Computed values

Task: estimate the PBE0-D3(BJ)//ωB97X-D3(BJ) result for gaseous W(CO)5 (name: pentacarbonyltungsten) (remark: not checked against measurements).
Answer: vertical ionization energy 8.42 eV, adiabatic ionization energy 8.35 eV, vertical electron affinity 2.01 eV, adiabatic electron affinity 2.26 eV and anion vertical detachment energy 2.40 eV

Task: estimate the ωB97M-V//ωB97X-D3(BJ) result for gaseous BBrI2 (name: bromodiiodoborane).
Answer: vertical ionization energy 9.52 eV

Q: What does B2GP-PLYP-D3(BJ)//ωB97X-D3(BJ) give for gaseous AsO2 (name: arsenic dioxide) (remark: not checked against measurements)?
A: The vertical ionization energy is 11.87 eV, the adiabatic ionization energy is 10.74 eV, the vertical electron affinity is 3.27 eV, the adiabatic electron affinity is 3.51 eV and the anion vertical detachment energy is 3.67 eV.

Task: estimate the ωB97M-V//ωB97X-D3(BJ) result for gaseous BH2I (name: iodoborane).
Answer: vertical ionization energy 9.83 eV and adiabatic ionization energy 9.76 eV

Task: estimate the r2SCAN-D4//ωB97X-D3(BJ) result for gaseous SiHMe2Cl (name: chlorodimethylsilane) (remark: not checked against measurements).
Answer: vertical ionization energy 10.34 eV and adiabatic ionization energy 9.82 eV

Q: What does PBE0-D3(BJ)//ωB97X-D3(BJ) give for gaseous TiF(NH2) (name: amidofluorotitanium) (remark: not checked against measurements)?
A: The vertical ionization energy is 7.21 eV, the adiabatic ionization energy is 7.01 eV, the vertical electron affinity is 0.51 eV, the adiabatic electron affinity is 0.55 eV and the anion vertical detachment energy is 0.58 eV.

Q: What does B2GP-PLYP-D3(BJ)//ωB97X-D3(BJ) give for gaseous SnOI2 (name: diiodooxotin) (remark: not checked against measurements)?
A: The vertical ionization energy is 9.60 eV, the adiabatic ionization energy is 9.19 eV and the adiabatic electron affinity is 2.70 eV.

Task: estimate the B2GP-PLYP-D3(BJ)//ωB97X-D3(BJ) result for gaseous ReS3 (name: rhenium trisulfide) (remark: not checked against measurements; spin-contaminated).
Answer: vertical ionization energy 9.58 eV, adiabatic ionization energy 8.69 eV, vertical electron affinity 3.25 eV, adiabatic electron affinity 3.45 eV and anion vertical detachment energy 3.60 eV

Q: What does ωB97M-V//ωB97X-D3(BJ) give for gaseous Sn(NMe2) (name: (dimethylamido)tin) (remark: not checked against measurements)?
A: The vertical ionization energy is 6.36 eV, the adiabatic ionization energy is 6.32 eV, the vertical electron affinity is 0.44 eV, the adiabatic electron affinity is 0.63 eV and the anion vertical detachment energy is 0.82 eV.

Task: estimate the r2SCAN-D4//ωB97X-D3(BJ) result for gaseous Si(O)H (name: hydridooxosilicon) (remark: not checked against measurements).
Answer: vertical ionization energy 9.88 eV, adiabatic ionization energy (the cation is rearranged) 6.63 eV, vertical electron affinity 1.54 eV, adiabatic electron affinity 1.80 eV and anion vertical detachment energy 1.90 eV

Task: estimate the PBE0-D3(BJ)//ωB97X-D3(BJ) result for gaseous IrCp(CO) (name: carbonyl(cyclopentadienyl)iridium) (remark: not checked against measurements; a ground state's spin is unsure).
Answer: vertical ionization energy 7.18 eV, adiabatic ionization energy 6.94 eV, vertical electron affinity 1.28 eV and adiabatic electron affinity 1.56 eV

Task: estimate the CCSD(T)//ωB97X-D3(BJ) result for gaseous Ni(OH) (name: hydroxonickel) (remark: not checked against measurements; spin-contaminated).
Answer: vertical ionization energy 8.49 eV, adiabatic ionization energy 8.35 eV and vertical electron affinity 1.10 eV

Q: What does PBE0-D3(BJ)//ωB97X-D3(BJ) give for gaseous MoCl (name: molybdenum monochloride) (remark: not checked against measurements)?
A: The vertical ionization energy is 8.19 eV, the adiabatic ionization energy is 8.14 eV and the vertical electron affinity is 0.97 eV.

Task: estimate the ωB97M-V//ωB97X-D3(BJ) result for gaseous Fe(C4H6)(CO)2 (name: (butadiene)dicarbonyliron) (remark: not checked against measurements; a ground state's spin is unsure).
Answer: vertical ionization energy 7.39 eV, adiabatic ionization energy 6.71 eV and adiabatic electron affinity 1.46 eV

Q: What does CCSD(T)//ωB97X-D3(BJ) give for gaseous Ru(CO)(N2) (name: carbonyl(dinitrogen)ruthenium) (remark: not checked against measurements)?
A: The vertical ionization energy is 7.45 eV, the adiabatic ionization energy is 7.34 eV, the vertical electron affinity is 1.37 eV, the adiabatic electron affinity is 1.51 eV and the anion vertical detachment energy is 1.54 eV.

Q: What does ωB97M-V//ωB97X-D3(BJ) give for gaseous B(PH3) (name: (phosphine)boron) (remark: not checked against measurements; a ground state's spin is unsure)?
A: The vertical ionization energy is 6.96 eV, the adiabatic ionization energy is 6.70 eV, the vertical electron affinity is 0.35 eV and the adiabatic electron affinity is 0.71 eV.

Q: What does ωB97M-V//ωB97X-D3(BJ) give for gaseous TaH2F3 (name: trifluorodihydridotantalum) (remark: not checked against measurements)?
A: The vertical ionization energy is 12.00 eV, the adiabatic ionization energy (the cation is rearranged) is 9.00 eV, the vertical electron affinity is 0.54 eV, the adiabatic electron affinity is 1.37 eV and the anion vertical detachment energy is 2.36 eV.

Q: What does r2SCAN-D4//ωB97X-D3(BJ) give for gaseous IF5 (name: iodine pentafluoride) (remark: not checked against measurements)?
A: The vertical ionization energy is 12.67 eV, the adiabatic ionization energy is 12.34 eV, the vertical electron affinity is 0.51 eV, the adiabatic electron affinity is 2.61 eV and the anion vertical detachment energy is 4.10 eV.

Task: estimate the r2SCAN-D4//ωB97X-D3(BJ) result for gaseous MoCp(allyl)(CO)2 (name: (allyl)dicarbonyl(cyclopentadienyl)molybdenum) (remark: not checked against measurements).
Answer: vertical ionization energy 7.12 eV, adiabatic ionization energy 6.87 eV, adiabatic electron affinity (the anion is rearranged) 0.42 eV and anion vertical detachment energy (the anion is rearranged) 2.37 eV

Q: What does ωB97M-V//ωB97X-D3(BJ) give for gaseous SiCl2(NHMe2) (name: dichloro(dimethylamine)silicon) (remark: not checked against measurements)?
A: The vertical ionization energy is 8.35 eV, the adiabatic ionization energy is 7.57 eV, the adiabatic electron affinity (the anion is in loosely held pieces) is 0.24 eV and the anion vertical detachment energy (the anion is in loosely held pieces) is 2.46 eV.

Task: estimate the r2SCAN-D4//ωB97X-D3(BJ) result for gaseous CoCl2(tmeda) (name: dichloro(tetramethylethylenediamine)cobalt) (remark: not checked against measurements).
Answer: vertical ionization energy 7.33 eV, adiabatic ionization energy 7.10 eV, vertical electron affinity 0.51 eV, adiabatic electron affinity 0.62 eV and anion vertical detachment energy 0.96 eV

Q: What does CCSD(T)//ωB97X-D3(BJ) give for gaseous V(OiPr) (name: isopropoxovanadium) (remark: not checked against measurements)?
A: The vertical ionization energy is 6.55 eV, the adiabatic ionization energy is 6.24 eV, the vertical electron affinity is 0.77 eV, the adiabatic electron affinity is 0.87 eV and the anion vertical detachment energy is 0.92 eV.

Task: estimate the ωB97M-V//ωB97X-D3(BJ) result for gaseous MoH(CO)2 (name: dicarbonylhydridomolybdenum) (remark: not checked against measurements).
Answer: vertical ionization energy 7.75 eV and vertical electron affinity 1.14 eV

Task: estimate the r2SCAN-D4//ωB97X-D3(BJ) result for gaseous IrO2I2 (name: diiododioxoiridium) (remark: not checked against measurements; the double hybrid and the other functionals disagree).
Answer: vertical ionization energy 8.70 eV

Task: estimate the B2GP-PLYP-D3(BJ)//ωB97X-D3(BJ) result for gaseous GeCl2I (name: dichloroiodogermyl radical) (remark: not checked against measurements).
Answer: vertical ionization energy 8.98 eV, adiabatic ionization energy 8.09 eV and adiabatic electron affinity 3.77 eV

Task: estimate the CCSD(T)//ωB97X-D3(BJ) result for gaseous Ag(PMe3) (name: (trimethylphosphine)silver) (remark: not checked against measurements).
Answer: vertical ionization energy 5.25 eV, adiabatic ionization energy 5.17 eV, vertical electron affinity 0.19 eV, adiabatic electron affinity (the anion is in loosely held pieces) 1.05 eV and anion vertical detachment energy (the anion is in loosely held pieces) 1.49 eV

Task: estimate the CCSD(T)//ωB97X-D3(BJ) result for gaseous acnac (name: the neutral radical of the 4-methylamino-3-penten-2-onato ligand) (remark: not checked against measurements).
Answer: vertical ionization energy 8.65 eV, adiabatic ionization energy (the cation is rearranged) 6.09 eV, vertical electron affinity 1.88 eV and anion vertical detachment energy 2.60 eV

Q: What does ωB97M-V//ωB97X-D3(BJ) give for gaseous BCl2(Me-amd) (name: dichloro(N,N'-dimethylacetamidinato)borane) (remark: not checked against measurements)?
A: The vertical ionization energy is 8.71 eV, the adiabatic ionization energy is 8.33 eV, the adiabatic electron affinity is 0.10 eV and the anion vertical detachment energy is 1.52 eV.

Q: What does PBE0-D3(BJ)//ωB97X-D3(BJ) give for gaseous InMe(SiMe3) (name: methyl(trimethylsilyl)indium) (remark: not checked against measurements)?
A: The vertical ionization energy is 6.22 eV, the adiabatic ionization energy is 5.35 eV, the vertical electron affinity is 0.64 eV, the adiabatic electron affinity is 1.21 eV and the anion vertical detachment energy is 1.56 eV.

Q: What does ωB97M-V//ωB97X-D3(BJ) give for gaseous SiMe3(OMe) (name: methoxytrimethylsilane) (remark: not checked against measurements)?
A: The vertical ionization energy is 9.80 eV and the adiabatic ionization energy is 9.21 eV.

Q: What does r2SCAN-D4//ωB97X-D3(BJ) give for gaseous Zr(MeCp)Me(OMe) (name: methoxo(methyl)(methylcyclopentadienyl)zirconium) (remark: not checked against measurements)?
A: The vertical ionization energy is 5.90 eV, the adiabatic ionization energy is 5.72 eV, the vertical electron affinity is 0.05 eV, the adiabatic electron affinity is 0.15 eV and the anion vertical detachment energy is 0.18 eV.

Q: What does PBE0-D3(BJ)//ωB97X-D3(BJ) give for gaseous Te(SiMe3)Cl (name: chloro(trimethylsilyl)tellurium) (remark: not checked against measurements)?
A: The vertical ionization energy is 8.04 eV, the adiabatic ionization energy is 7.82 eV, the vertical electron affinity is 0.67 eV, the adiabatic electron affinity is 1.74 eV and the anion vertical detachment energy is 2.81 eV.